Relaxed structures from a DFT study of these cases:
- an O vacancy with added 2 H near the interface of Al-doped HfO2/SiO2 on Si(001)
- an O vacancy near the interface of Al-doped HfO2/SiO2 on Si(001)

They can include metastable forms and reference structures, such as a clean host or a free molecule. Learned potentials proposed many of the starting structures, and made any amorphous part.

A periodic cell (Al4H6Hf30O129Si122, charge +2), relaxed in HSE06:
291
Lattice="10.8885 0 0 0 10.8885 0 1.0586 -0.7859 38.2747" pbc="T T T"
O 2.991 2.788 0.126
Si 9.408 9.179 0.322
Si 1.967 1.552 0.412
Si 9.955 4.24 0.486
Si 6.466 0.758 0.605
Si 1.217 6.479 0.56
Si 7.267 6.923 0.568
Si 4.098 3.842 0.679
Si 4.821 9.931 0.672
Si 0.228 2.598 1.681
Si 8.322 10.76 1.722
Si 0.101 8.114 1.768
Si 5.69 8.111 1.84
Si 2.99 10.842 1.797
Si 5.636 2.577 1.872
Si 2.866 5.408 1.867
Si 8.41 5.357 1.856
Si 9.719 1.262 3.045
Si 1.549 9.463 3.071
Si 1.528 3.961 3.167
Si 7.015 3.984 3.152
Si 4.269 6.769 3.158
Si 9.707 6.752 3.226
Si 7.052 9.418 3.227
Si 4.252 1.289 3.268
Si 0.186 -0.076 4.446
Si 8.385 2.621 4.475
Si 0.187 5.349 4.52
Si 5.631 5.365 4.486
Si 2.89 8.118 4.49
Si 5.645 10.789 4.546
Si 2.881 2.652 4.572
Si 8.358 8.071 4.601
Si 1.511 1.268 5.878
Si 7.009 1.288 5.858
Si 4.272 4.024 5.867
Si 9.703 3.994 5.873
Si 1.552 6.727 5.852
Si 6.964 6.705 5.904
Si 4.249 9.446 5.887
Si 9.74 9.464 5.863
Si 2.882 -0.082 7.24
Si 8.359 -0.077 7.205
Si 5.628 2.647 7.205
Si 11.052 2.635 7.239
Si 8.334 5.342 7.245
Si 2.912 5.378 7.213
Si 5.596 8.075 7.247
Si 11.07 8.079 7.21
Si 4.261 1.296 8.576
Si 9.684 1.27 8.588
Si 1.548 4.015 8.563
Si 6.963 3.987 8.597
Si 4.239 6.714 8.607
Si 9.698 6.735 8.585
Si 1.512 9.431 8.584
Si 6.984 9.464 8.561
Si 5.634 -0.062 9.928
Si 11.024 -0.108 9.937
Si 8.31 2.608 9.938
Si 2.893 2.655 9.933
Si 11.081 5.373 9.924
Si 2.861 8.075 9.937
Si 8.319 8.104 9.935
Si 5.602 5.35 9.951
Si 1.512 1.262 11.244
Si 9.699 3.983 11.218
Si 4.245 9.449 11.227
Si 4.25 3.996 11.327
Si 1.52 6.732 11.335
Si 6.944 6.75 11.282
Si 9.647 9.459 11.34
Si 6.972 1.273 11.357
Si 8.362 5.368 12.538
Si 2.905 -0.081 12.568
Si 11.012 2.598 12.578
Si 5.533 8.102 12.633
Si 5.61 2.645 12.706
Si 2.909 5.377 12.683
Si 11.012 8.094 12.678
Si 8.288 -0.1 12.767
Si 1.501 3.96 13.894
Si 1.544 9.469 13.946
Si 4.224 1.244 14.007
Si 6.987 4.104 13.957
Si 9.638 6.706 13.995
Si 9.676 1.305 14.075
Si 4.231 6.744 14.101
Si 6.853 9.409 14.084
Si 2.666 2.459 15.244
Si 10.844 5.092 15.206
Si 6.12 5.88 15.239
Si 7.811 7.583 15.184
Si 0.519 0.216 15.253
Si 8.552 3.007 15.281
Si 2.972 8.289 15.39
Si 5.194 10.497 15.403
O 1.567 1.354 15.781
O 9.718 4.048 15.762
O 4.09 9.378 15.885
H 3.273 3.102 16.438
O 0.754 5.579 16.55
H 8.152 7.919 16.587
O 7.814 2.609 16.699
O 11.011 10.346 16.662
O 5.644 0.28 16.829
O 5.876 5.45 16.824
O 2.218 7.738 16.764
Si 1.119 6.81 17.497
O 9.807 1.435 17.91
O 10.632 7.579 17.871
Si 10.478 -0.012 18.062
Si 8.339 2.062 18.108
Si 5.42 5.492 18.341
Si 6.016 0.069 18.37
O 3.888 4.972 18.441
O 9.408 9.797 18.614
O 7.332 0.954 18.668
O 6.321 9.405 18.679
O 1.669 6.224 18.926
Si 9.652 8.239 18.949
O 5.603 6.946 19.029
O 8.187 7.577 19.076
O 0.722 0.124 19.238
O 8.485 3.174 19.287
O 6.242 4.464 19.277
O 4.915 0.576 19.455
Si 2.664 5.092 19.467
Si 6.682 8.065 19.475
O 1.911 3.658 19.73
Si 7.477 4.036 20.181
O 10.391 8.186 20.406
Si 11.387 0.649 20.745
O 8.328 5.31 20.748
O 3.285 5.475 20.944
O 9.768 1.016 20.985
Si 1.797 2.638 20.992
H 3.942 3.171 21.098
O 6.608 8.278 21.085
O 3.495 2.336 21.312
O 7.041 0.19 21.354
Hf 5.086 0.743 21.387
O 6.834 3.209 21.455
O 0.797 10.368 21.846
Si 8.522 0.511 21.855
Si 8.993 5.777 22.128
O 1.962 7.964 22.246
Hf 10.889 8.558 22.199
O 3.926 10.325 22.166
O 1.248 3.331 22.318
O 10.6 5.663 22.267
Al 7.58 8.624 22.435
O 8.822 7.364 22.538
O 8.969 9.899 22.539
Hf 3.135 6.496 22.586
O 8.279 1.387 23.23
O 8.228 4.824 23.238
O 5.382 1.59 23.343
Al 11.499 4.584 23.311
Hf 6.916 2.999 23.441
O 4.346 7.768 23.44
Hf 2.943 9.507 23.622
O 2.006 5.588 23.977
O 7.008 9.079 24.078
O 0.842 9.039 24.245
O 5.222 3.836 24.361
H 11.101 -0.092 24.454
O 2.754 0.449 24.645
O 10.472 0.641 24.614
O 10.461 3.91 24.587
Hf 8.454 -0.299 24.671
Hf 3.986 2.137 24.805
O 2.256 3.21 24.902
O 10.225 6.576 25.062
Hf 8.792 5.245 25.217
O 6.952 6.242 25.258
Hf 5.575 7.927 25.251
O 7.607 3.489 25.38
O 3.972 9.283 25.412
Hf 11.351 2.306 25.514
O 7.583 0.894 25.821
O 4.315 6.252 25.789
Hf 2.531 5.072 25.98
Hf 11.031 8.139 25.959
O 9.374 9.433 26.017
Hf 5.783 4.758 26.156
O 4.505 1.286 26.514
Hf 3.019 -0.238 26.77
O 3.975 3.858 26.76
O 1.594 1.361 26.887
O 1.445 6.645 26.948
O 6.321 8.495 27.021
O 10.116 2.232 27.129
O 1.014 4.124 27.06
O 1.515 9.246 27.11
Hf 8.134 2.251 27.178
O 8.864 4.755 27.239
O 6.346 3.269 27.584
O 9.901 7.503 27.618
O 6.188 5.854 27.902
Hf 8.773 9.206 28.042
Hf 10.575 5.569 28.071
O 3.88 9.101 28.206
O 8.056 0.322 28.305
Hf 4.532 2.396 28.386
Hf 1.131 2.511 28.581
Hf 2.083 7.958 28.649
O 3.124 0.798 28.652
Hf 5.675 7.676 28.76
O 3.656 6.606 29.004
O 10.287 9.737 29.12
O 2.848 3.374 29.155
Hf 7.142 4.694 29.223
O 8.029 2.793 29.377
O 7.688 8.204 29.351
O 5.509 0.904 29.463
O 10.981 4.067 29.481
O 11.654 6.616 29.591
O 5.285 3.869 29.838
O 8.976 5.696 29.811
Hf 3.904 -0.58 29.945
Hf 7.492 1.028 30.067
O 1.955 9.421 30.118
O 0.862 1.447 30.322
Hf 3.672 5.04 30.258
O 6.496 6.285 30.44
O 5.102 8.675 30.481
Hf 10.976 -0.497 30.813
Al 8.13 7.057 30.786
O 8.987 0.142 31.105
Hf 10.99 5.348 31.113
O 2.033 4.889 31.436
O 3.885 -0.051 31.808
O 6.628 0.348 31.83
O 4.085 6.188 31.815
Al 1.235 2.151 31.954
O 7.521 8.242 32.013
O 9.505 6.602 32.069
O 10.922 3.466 32.336
Hf 5.475 7.645 32.319
O 10.13 9.141 32.268
O 0.951 7.042 32.523
O 2.784 2.475 32.627
Si 5.21 0.059 32.686
O 11.474 0.618 32.653
Hf 7.988 10.026 32.797
Si 10.41 7.681 32.949
O 7.289 3.467 33.161
O 6.296 6.064 33.229
O 5.749 9.522 33.238
Hf 2.61 6.043 33.29
O 3.58 8.021 33.395
O 5.159 1.443 33.472
O 4.683 3.965 33.519
O 9.178 1.428 33.585
Si 3.959 2.51 33.722
Si 6.199 4.57 33.782
Si 10.98 3.719 34.023
Si 10.689 0.926 34.059
Si 8.311 2.735 34.218
O 1.089 4.925 34.169
O 9.45 3.861 34.536
O 10.14 7.96 34.528
O 11.442 2.252 34.611
O 3.546 -0.427 34.669
O 7.643 -0.444 34.696
Si 3.229 8.883 34.752
O 1.635 8.671 34.947
O 10.65 -0.358 35
O 3.48 5.89 35.031
O 3.523 2.122 35.235
O 6.598 4.574 35.321
O 7.544 2.058 35.443
Si 11.035 9.002 35.474
Si 7.108 0.541 35.885
Si 3.904 0.658 35.872
O 4.021 8.232 35.984
O 5.497 0.505 36.136
Si 3.907 6.654 36.382
Si 6.376 4.958 36.862
O 5.328 6.176 36.948
O 2.92 0.254 37.096
O 10.894 8.882 37.052
O 7.855 0.231 37.269
H 10.36 2.909 37.54
O 7.767 5.424 37.484
O 2.804 6.494 37.518
H 5.618 8.848 37.523
O 5.828 3.652 37.595
O 1.239 4.564 38.261
O 9.376 7.239 38.256

A periodic cell (Al4H6Hf30O129Si122), relaxed in HSE06:
291
Lattice="10.8885 0 0 0 10.8885 0 1.0586 -0.7859 38.2747" pbc="T T T"
O 0.212 5.359 0.006
O 8.337 8.024 -0.001
O 3.006 2.809 0.156
Si 9.416 9.199 0.29
Si 1.988 1.568 0.419
Si 9.984 4.249 0.486
Si 1.247 6.502 0.549
Si 6.473 0.767 0.576
Si 7.27 6.927 0.554
Si 4.128 3.858 0.679
Si 4.831 9.937 0.666
Si 0.261 2.617 1.692
Si 0.128 8.145 1.744
Si 8.343 10.783 1.698
Si 3.021 -0.024 1.804
Si 8.434 5.372 1.844
Si 5.719 8.13 1.841
Si 5.669 2.588 1.863
Si 2.901 5.435 1.858
Si 9.749 1.275 3.037
Si 7.054 3.996 3.143
Si 1.581 9.48 3.064
Si 1.571 3.987 3.163
Si 4.307 6.787 3.157
Si 9.743 6.776 3.204
Si 7.091 9.443 3.214
Si 4.295 1.308 3.268
Si 0.231 -0.051 4.441
Si 5.697 -0.072 4.542
Si 8.434 2.646 4.469
Si 0.235 5.383 4.507
Si 5.683 5.389 4.479
Si 2.936 8.146 4.484
Si 2.934 2.683 4.566
Si 8.409 8.101 4.586
Si 1.608 6.755 5.844
Si 1.568 1.298 5.87
Si 7.066 1.313 5.855
Si 4.332 4.05 5.863
Si 9.761 4.023 5.862
Si 7.024 6.734 5.892
Si 4.306 9.472 5.879
Si 9.794 9.486 5.859
Si 2.951 -0.046 7.232
Si 8.425 -0.043 7.202
Si 0.232 2.674 7.23
Si 5.696 2.68 7.203
Si 2.983 5.417 7.203
Si 8.405 5.38 7.236
Si 0.249 8.111 7.206
Si 5.666 8.11 7.236
Si 4.337 1.327 8.575
Si 9.763 1.303 8.579
Si 7.042 4.023 8.586
Si 1.628 4.054 8.552
Si 4.318 6.751 8.599
Si 9.777 6.765 8.585
Si 1.587 9.466 8.575
Si 7.053 9.499 8.558
Si 11.112 -0.066 9.931
Si 5.715 -0.023 9.936
Si 2.974 2.697 9.922
Si 8.4 2.652 9.926
Si 0.29 5.413 9.925
Si 5.693 5.393 9.941
Si 2.95 8.122 9.925
Si 8.408 8.152 9.924
Si 1.601 1.308 11.24
Si 9.811 4.004 11.212
Si 4.317 9.494 11.237
Si 7.077 1.318 11.349
Si 4.343 4.033 11.308
Si 1.621 6.787 11.332
Si 7.047 6.792 11.267
Si 9.74 9.505 11.336
Si 8.498 5.42 12.503
Si 2.987 -0.013 12.584
Si 11.107 2.616 12.604
Si 5.639 8.147 12.613
Si 5.714 2.692 12.687
Si 3.015 5.419 12.664
Si 11.125 8.163 12.677
Si 8.41 -0.034 12.771
Si 1.613 3.998 13.875
Si 7.132 4.144 13.895
Si 4.342 1.298 14.01
Si 9.779 6.745 13.977
Si 6.963 9.475 14.043
Si 1.611 9.568 13.979
Si 4.359 6.77 14.074
Si 9.797 1.329 14.152
Si 6.314 5.944 15.148
Si 7.957 7.668 15.115
Si 2.801 2.535 15.245
Si 10.978 5.128 15.213
Si 8.653 3.06 15.293
Si 3.084 8.338 15.293
Si 0.634 0.274 15.437
Si 5.318 10.539 15.4
O 1.702 1.448 15.8
O 9.833 4.098 15.752
O 4.211 9.402 15.792
H 3.424 3.212 16.408
O 0.941 5.59 16.523
H 8.265 7.984 16.528
O 2.273 7.829 16.613
O 7.865 2.685 16.667
O 6.299 5.494 16.726
O 5.732 0.251 16.841
O 11.224 10.523 16.921
Si 1.257 6.881 17.429
O 10.72 7.566 17.747
O 9.54 1.253 17.968
Si 8.226 2.151 18.146
O 4.156 5.35 18.108
Si 5.707 5.757 18.184
Si 10.537 0.054 18.319
Si 5.949 0.156 18.446
O 6.969 1.375 18.74
O 5.768 7.289 18.666
O 1.934 6.483 18.837
O 6.717 9.668 18.787
O 9.748 9.673 18.915
O 8.308 7.572 18.98
Si 9.841 8.063 19.004
O 8.528 3.308 19.234
O 6.44 4.848 19.282
Si 3.1 5.477 19.308
O 4.644 0.344 19.363
Si 6.868 8.202 19.413
O 2.49 4.007 19.535
O 0.609 0.504 19.569
Si 7.571 4.184 20.186
O 10.525 7.573 20.375
H 0.668 2.908 20.723
O 3.788 5.955 20.7
O 8.58 5.306 20.808
Si 2.074 3.268 20.898
O 9.342 0.916 21.002
O 6.704 8.186 21.02
Si 10.921 0.432 21.099
O 6.572 0.427 21.272
Hf 4.553 0.718 21.319
O 3.109 2.107 21.278
O 6.822 3.41 21.407
O 11.107 9.866 21.764
Si 8.032 0.529 21.851
H 0.73 1.308 22.033
O 2.044 4.374 22.148
O 2.065 7.668 22.221
Hf 10.982 7.991 22.21
O 3.701 10.116 22.209
Si 9.042 5.708 22.275
Al 7.485 8.481 22.507
O 8.445 9.973 22.546
O 10.634 5.636 22.633
Hf 3.225 6.169 22.553
O 8.861 7.321 22.64
O 7.933 1.429 23.229
O 5.055 1.668 23.264
Hf 6.651 3.029 23.34
O 8.126 4.822 23.282
Al 0.867 4.448 23.565
O 4.299 7.51 23.58
Hf 2.908 9.206 23.707
O 6.874 8.825 24.129
O 0.852 8.604 24.242
O 5.014 3.928 24.299
O 2.004 5.657 24.306
O 1.884 3.018 24.44
O 10.351 3.785 24.541
Hf 8.457 -0.277 24.617
O 10.221 0.582 24.578
O 2.675 0.268 24.669
Hf 3.718 2.135 24.741
O 7.403 3.392 25.349
Hf 8.708 5.028 25.262
O 6.893 6.116 25.331
Hf 5.569 7.842 25.326
Hf 11.133 2.069 25.389
O 3.949 9.163 25.494
O 10.151 6.286 25.736
O 7.513 0.801 25.863
O 4.285 6.247 26.038
Hf 10.94 8.159 26.032
O 9.231 9.303 25.984
Hf 5.666 4.666 26.151
Hf 2.474 5.269 26.18
O 4.39 1.252 26.454
O 3.78 3.717 26.59
Hf 2.949 -0.27 26.703
O 1.575 1.47 26.782
O 10.017 2.191 27.139
O 0.919 4.245 27.102
O 1.428 6.782 27.058
O 6.367 8.48 27.115
O 1.383 9.295 27.135
Hf 8 2.182 27.174
O 8.637 4.595 27.332
O 6.193 3.191 27.588
O 9.841 7.618 27.822
O 6.073 5.797 27.928
Hf 10.365 5.635 27.985
Hf 8.557 9.201 27.989
O 3.797 9.03 28.246
O 7.859 0.317 28.331
Hf 4.364 2.33 28.314
Hf 0.93 2.58 28.456
O 3.017 0.723 28.598
Hf 1.987 7.961 28.691
Hf 5.584 7.624 28.786
O 3.537 6.55 29.029
O 2.724 3.362 29.089
O 10.087 9.923 29.05
Hf 7.044 4.646 29.215
O 7.902 2.765 29.421
O 10.798 4.073 29.441
O 7.58 8.212 29.407
O 5.348 0.887 29.492
O 11.555 6.587 29.601
O 5.165 3.829 29.834
O 8.848 5.7 29.796
Hf 3.801 -0.592 29.929
Hf 7.338 1.017 30.081
O 1.809 9.454 30.123
Hf 3.555 4.97 30.242
O 11.648 1.495 30.259
O 6.388 6.273 30.461
O 4.986 8.637 30.507
Hf 10.853 -0.44 30.714
Al 8.029 7.047 30.773
Hf 10.869 5.328 31.03
O 8.847 0.167 31.146
O 1.91 4.842 31.437
O 3.759 -0.109 31.82
O 6.496 0.264 31.826
O 3.99 6.107 31.831
Al 1.166 2.171 31.884
O 9.427 6.599 32.044
O 7.429 8.205 32.039
O 10.034 9.148 32.221
O 10.834 3.445 32.343
Hf 5.382 7.59 32.291
O 11.77 7.054 32.524
O 11.412 0.64 32.606
O 2.71 2.464 32.621
Si 5.092 -0.023 32.682
Hf 7.912 9.992 32.759
Si 10.334 7.692 32.897
O 7.239 3.425 33.148
O 6.229 6.021 33.228
Hf 2.497 6.015 33.258
O 5.625 9.454 33.269
O 3.482 7.982 33.371
O 5.06 1.363 33.482
O 4.649 3.899 33.547
O 9.124 1.406 33.6
Si 3.889 2.466 33.709
Si 6.151 4.528 33.766
Si 10.652 0.922 34.017
Si 10.915 3.698 34.01
Si 8.263 2.708 34.21
O 1.018 4.903 34.197
O 10.078 7.975 34.492
O 11.381 2.238 34.62
O 9.388 3.837 34.554
O 3.45 -0.459 34.688
O 7.58 -0.478 34.684
Si 3.177 8.84 34.727
O 10.646 -0.363 34.969
O 3.423 5.856 35.009
O 1.596 8.609 34.989
O 3.458 2.093 35.238
O 6.593 4.554 35.306
O 7.471 2.038 35.433
Si 10.988 8.994 35.43
Si 7.053 0.515 35.851
Si 3.855 0.63 35.854
O 4.02 8.206 35.943
O 5.445 0.469 36.145
Si 3.887 6.629 36.327
Si 6.376 4.957 36.83
O 5.302 6.149 36.924
O 10.839 8.898 37.023
O 2.907 0.261 37.127
O 7.82 0.224 37.244
H 10.395 2.91 37.544
O 7.755 5.454 37.47
O 2.813 6.509 37.508
H 5.6 8.832 37.527
O 5.868 3.652 37.603

A periodic cell (Al4H6Hf30O129Si122), relaxed in HSE06:
291
Lattice="10.8885 0 0 0 10.8885 0 1.0586 -0.7859 38.2747" pbc="T T T"
O 2.984 2.806 0.149
Si 9.407 9.191 0.289
Si 1.971 1.559 0.406
Si 9.962 4.247 0.472
Si 1.23 6.494 0.535
Si 6.465 0.762 0.576
Si 7.261 6.926 0.556
Si 4.11 3.851 0.669
Si 4.818 9.936 0.656
Si 0.237 2.609 1.672
Si 0.11 8.133 1.737
Si 8.327 10.773 1.696
Si 3.002 -0.032 1.793
Si 2.88 5.427 1.846
Si 8.418 5.367 1.841
Si 5.696 8.125 1.829
Si 5.648 2.582 1.854
Si 9.725 1.274 3.026
Si 1.543 3.98 3.146
Si 7.027 3.994 3.133
Si 4.28 6.784 3.143
Si 1.557 9.475 3.052
Si 9.722 6.771 3.199
Si 7.065 9.436 3.206
Si 4.269 1.303 3.256
Si 0.202 -0.057 4.426
Si 5.667 -0.079 4.529
Si 8.402 2.64 4.456
Si 0.206 5.373 4.494
Si 5.651 5.384 4.466
Si 2.905 8.139 4.471
Si 2.901 2.675 4.551
Si 8.379 8.092 4.575
Si 7.031 1.309 5.839
Si 4.294 4.045 5.846
Si 9.725 4.018 5.846
Si 1.571 6.748 5.828
Si 9.76 9.483 5.843
Si 1.533 1.292 5.854
Si 6.988 6.727 5.879
Si 4.27 9.468 5.865
Si 2.911 -0.052 7.216
Si 8.386 -0.05 7.183
Si 5.654 2.672 7.185
Si 11.08 2.666 7.212
Si 2.94 5.408 7.186
Si 8.364 5.371 7.22
Si 0.21 8.104 7.187
Si 5.626 8.102 7.22
Si 1.581 4.045 8.534
Si 7.01 9.495 8.537
Si 4.292 1.322 8.559
Si 9.719 1.298 8.559
Si 6.993 4.017 8.568
Si 4.267 6.747 8.577
Si 9.732 6.761 8.564
Si 1.544 9.461 8.556
Si 11.064 -0.073 9.909
Si 5.668 -0.033 9.916
Si 8.347 2.64 9.903
Si 2.923 2.687 9.906
Si 5.633 5.385 9.915
Si 11.128 5.407 9.901
Si 2.903 8.117 9.909
Si 8.357 8.145 9.902
Si 1.553 1.292 11.223
Si 9.75 4.002 11.178
Si 6.975 6.793 11.233
Si 4.274 9.485 11.223
Si 7.02 1.309 11.329
Si 4.284 4.031 11.29
Si 1.57 6.78 11.307
Si 9.687 9.5 11.31
Si 8.408 5.41 12.453
Si 2.945 -0.028 12.571
Si 11.047 2.612 12.559
Si 2.962 5.423 12.65
Si 5.582 8.136 12.612
Si 11.068 8.154 12.644
Si 8.344 -0.053 12.747
Si 5.651 2.684 12.663
Si 1.54 4.002 13.832
Si 7.05 4.15 13.866
Si 9.674 6.748 13.904
Si 4.289 1.298 14.002
Si 1.571 9.534 13.953
Si 6.901 9.467 14.049
Si 9.727 1.33 14.094
Si 4.302 6.763 14.084
Si 10.859 5.133 15.113
Si 7.886 7.647 15.115
Si 2.734 2.55 15.205
Si 8.566 3.05 15.239
Si 6.242 5.918 15.182
Si 0.581 0.278 15.333
Si 3.034 8.328 15.323
Si 5.264 10.548 15.415
O 1.637 1.451 15.734
O 9.745 4.09 15.69
O 4.149 9.415 15.802
H 3.338 3.225 16.38
O 0.783 5.68 16.399
H 8.251 7.956 16.516
O 7.753 2.694 16.609
O 2.274 7.797 16.671
O 6.207 5.448 16.758
O 11.162 10.505 16.797
O 5.69 0.259 16.856
Si 1.156 6.878 17.389
O 9.604 1.414 17.791
O 10.705 7.686 17.762
Si 8.227 2.189 18.068
O 4.064 5.365 18.148
Si 10.497 0.143 18.163
Si 5.637 5.688 18.235
Si 5.979 0.142 18.45
O 7.094 1.281 18.724
O 5.785 7.198 18.748
O 9.589 9.836 18.736
O 1.689 6.243 18.765
O 6.632 9.596 18.767
O 8.332 7.609 18.978
Si 9.804 8.252 18.965
O 8.514 3.358 19.144
O 6.33 4.728 19.329
Si 2.962 5.446 19.313
O 4.737 0.416 19.43
O 0.618 0.576 19.368
Si 6.872 8.163 19.436
O 2.606 3.911 19.738
Si 7.567 4.153 20.178
O 10.505 8.039 20.402
O 3.512 6.184 20.645
O 8.513 5.337 20.783
Si 11.036 0.797 20.905
O 9.389 0.954 20.913
O 6.778 8.157 21.048
Si 3.13 3.471 21.207
O 6.736 0.178 21.333
Hf 4.73 0.606 21.412
O 6.963 3.275 21.411
H 4.503 3.979 21.438
O 3.179 1.905 21.475
H 0.659 2.045 21.468
Si 8.201 0.43 21.843
O 11.435 10.415 21.829
Si 9.129 5.658 22.228
Hf 10.856 8.591 22.222
O 3.841 10.028 22.248
O 2.224 4.327 22.281
O 1.872 7.932 22.265
O 10.68 5.363 22.478
Hf 2.986 6.375 22.516
Al 7.606 8.433 22.507
O 8.775 9.853 22.512
O 8.995 7.278 22.644
O 8.043 1.31 23.223
O 5.209 1.584 23.315
O 8.181 4.806 23.267
Hf 6.773 2.96 23.362
Al 0.892 4.42 23.547
O 4.191 7.539 23.56
Hf 2.87 9.317 23.734
O 6.941 8.847 24.087
O 5.137 3.816 24.35
O 1.883 5.769 24.287
O 0.738 8.802 24.269
O 1.994 3.15 24.62
O 10.404 3.767 24.584
Hf 8.512 -0.292 24.674
O 2.692 0.335 24.684
O 10.26 0.606 24.657
Hf 3.826 2.143 24.78
Hf 8.742 5.021 25.24
O 6.916 6.107 25.299
Hf 5.556 7.833 25.266
O 7.523 3.351 25.357
Hf 11.195 2.087 25.458
O 3.951 9.185 25.483
O 10.167 6.269 25.79
O 7.561 0.786 25.893
O 4.297 6.201 25.96
Hf 10.99 8.125 26.044
O 9.267 9.28 26.035
Hf 2.466 5.185 26.096
Hf 5.7 4.676 26.156
O 4.446 1.237 26.477
O 3.838 3.705 26.615
Hf 2.983 -0.263 26.744
O 1.615 1.446 26.849
O 1.508 6.749 27.032
O 6.296 8.44 27.049
O 0.947 4.227 27.135
O 1.426 9.28 27.136
Hf 8.055 2.197 27.193
O 10.071 2.187 27.187
O 8.659 4.59 27.348
O 6.243 3.191 27.587
O 6.1 5.799 27.924
O 9.965 7.638 27.875
Hf 10.396 5.619 27.999
Hf 8.681 9.232 28.04
O 3.821 9.044 28.247
Hf 4.421 2.338 28.338
O 7.922 0.317 28.354
Hf 0.979 2.572 28.506
O 3.076 0.726 28.629
Hf 2.025 7.94 28.677
Hf 5.606 7.63 28.755
O 3.598 6.569 29.036
O 2.77 3.36 29.114
O 10.184 9.961 29.074
Hf 7.093 4.656 29.205
O 7.942 2.771 29.433
O 7.621 8.211 29.366
O 5.405 0.889 29.51
O 10.826 4.056 29.473
O 11.632 6.551 29.608
O 5.207 3.838 29.83
O 8.901 5.716 29.78
Hf 3.845 -0.602 29.947
Hf 7.389 1.02 30.1
O 1.858 9.437 30.141
Hf 3.597 4.979 30.239
O 11.71 1.491 30.303
O 6.441 6.272 30.457
O 5.041 8.642 30.5
Hf 10.931 -0.442 30.762
Al 8.071 7.055 30.755
Hf 10.921 5.322 31.046
O 8.9 0.157 31.162
O 1.961 4.827 31.457
O 3.808 -0.109 31.836
O 6.546 0.271 31.846
O 4.034 6.111 31.83
Al 1.211 2.178 31.92
O 9.467 6.598 32.04
O 7.477 8.215 32.018
O 10.09 9.143 32.237
Hf 5.428 7.592 32.282
O 10.875 3.446 32.371
O 0.92 7.039 32.535
O 11.455 0.643 32.642
O 2.756 2.458 32.643
Si 5.141 -0.023 32.698
Hf 7.959 9.991 32.767
Si 10.373 7.681 32.905
O 7.281 3.434 33.159
O 6.273 6.027 33.227
Hf 2.543 6.006 33.263
O 5.672 9.447 33.27
O 3.518 7.978 33.375
O 5.109 1.362 33.501
O 4.69 3.901 33.545
O 9.161 1.414 33.617
Si 3.938 2.466 33.723
Si 6.188 4.537 33.766
Si 10.684 0.927 34.046
Si 10.951 3.703 34.038
Si 8.297 2.714 34.226
O 1.058 4.905 34.219
O 10.107 7.965 34.498
O 9.422 3.843 34.577
O 3.491 -0.462 34.685
O 7.61 -0.472 34.69
O 11.413 2.241 34.651
Si 3.205 8.839 34.727
O 10.662 -0.365 34.987
O 3.465 5.847 35.012
O 1.621 8.62 34.986
O 3.499 2.094 35.25
O 6.609 4.564 35.311
O 7.497 2.044 35.443
Si 11.012 8.99 35.437
Si 7.078 0.518 35.856
Si 3.883 0.626 35.858
O 4.032 8.202 35.952
O 5.471 0.466 36.158
Si 3.901 6.626 36.335
Si 6.376 4.95 36.836
O 5.311 6.148 36.947
O 10.856 8.884 37.028
O 2.916 0.247 37.114
O 7.84 0.223 37.25
H 10.366 2.914 37.531
O 7.757 5.431 37.481
O 2.807 6.501 37.498
H 5.593 8.836 37.516
O 5.851 3.641 37.592
O 1.248 4.571 38.264
O 9.376 7.24 38.266
